Calculated properties

NaGaSi2O6 [C2/c]
functional: r2SCAN
r2SCAN-BTE phonon thermal conductivity at 300 K, maximised over all directions: 9.59 W m⁻¹ K⁻¹

AgGa3As2Se2 [P-4m2]
functional: r2SCAN
r2SCAN-BTE phonon thermal conductivity at 300 K, maximised over all directions: 3.05 W m⁻¹ K⁻¹

NaGe₃P₃ [Pmc2₁]
functional: r2SCAN
r2SCAN-BTE phonon thermal conductivity at 300 K, maximised over all directions: 10.06 W m⁻¹ K⁻¹

Ca2LaAgF8 [P4/mmm], temperature: 300
functional: r2SCAN
r2SCAN-BTE phonon thermal conductivity at 300 K, maximised over all directions: 2.93 W m⁻¹ K⁻¹
direction-averaged phonon thermal conductivity of the isotopically pure crystal at 300 K from the Boltzmann transport equation with r2SCAN: 2.89 W m⁻¹ K⁻¹
relative weight of four-phonon processes in the scattering of heat-conducting phonons at 300 K (r2SCAN Boltzmann transport): 11.2 %
Λ at κ_cum/κL = 0.5 (r2SCAN phonon BTE, 300 K): 15.7 nm
κph,a (300 K, r2SCAN BTE): 2.93 W m⁻¹ K⁻¹
lattice thermal cond. κ_latt ∥ b (T = 300 K, r2SCAN, Boltzmann eq.): 2.93 W m⁻¹ K⁻¹

IrSb₂ [P2₁/c]
functional: r2SCAN
r2SCAN-BTE phonon thermal conductivity at 300 K, maximised over all directions: 20.06 W m⁻¹ K⁻¹

ZnBe2Te3 [Imm2], temperature: 300
functional: r2SCAN+rVV10
r2SCAN-BTE phonon thermal conductivity at 300 K, maximised over all directions: 24.84 W m⁻¹ K⁻¹
direction-averaged phonon thermal conductivity of the isotopically pure crystal at 300 K from the Boltzmann transport equation with r2SCAN: 23.42 W m⁻¹ K⁻¹
relative weight of four-phonon processes in the scattering of heat-conducting phonons at 300 K (r2SCAN Boltzmann transport): 7.8 %
Λ at κ_cum/κL = 0.5 (r2SCAN phonon BTE, 300 K): 153.3 nm
κph,a (300 K, r2SCAN BTE): 24.84 W m⁻¹ K⁻¹
lattice thermal cond. κ_latt ∥ b (T = 300 K, r2SCAN, Boltzmann eq.): 18.83 W m⁻¹ K⁻¹

Ti₂GaC MAX phase [P6₃/mmc], temperature: 300
functional: r2SCAN
remark: without scattering by electrons; metallic, and in good metals electrons carry most of the heat; the lattice part leaves out scattering by electrons, so may be too high
r2SCAN-BTE phonon thermal conductivity at 300 K, maximised over all directions: 17.46 W m⁻¹ K⁻¹
direction-averaged phonon thermal conductivity of the isotopically pure crystal at 300 K from the Boltzmann transport equation with r2SCAN: 16.44 W m⁻¹ K⁻¹
κph,a (300 K, r2SCAN BTE): 17.46 W m⁻¹ K⁻¹
lattice thermal cond. κ_latt ∥ b (T = 300 K, r2SCAN, Boltzmann eq.): 17.46 W m⁻¹ K⁻¹
κL,c(300 K) from DFT (r2SCAN) + phonon BTE: 13.02 W m⁻¹ K⁻¹

MgZnPtO4 [Imma]
functional: r2SCAN
r2SCAN-BTE phonon thermal conductivity at 300 K, maximised over all directions: 49.27 W m⁻¹ K⁻¹

Cu2MgSnS4 [I-42m]
functional: r2SCAN+rVV10
r2SCAN-BTE phonon thermal conductivity at 300 K, maximised over all directions: 6.66 W m⁻¹ K⁻¹

Lu2ZnS4 [Pnma]
functional: r2SCAN
r2SCAN-BTE phonon thermal conductivity at 300 K, maximised over all directions: 5.19 W m⁻¹ K⁻¹

K₂ZnS₂ [Ibam]
functional: r2SCAN
r2SCAN-BTE phonon thermal conductivity at 300 K, maximised over all directions: 2.33 W m⁻¹ K⁻¹

Zn₂TeS [Cm]
functional: r2SCAN
r2SCAN-BTE phonon thermal conductivity at 300 K, maximised over all directions: 12.22 W m⁻¹ K⁻¹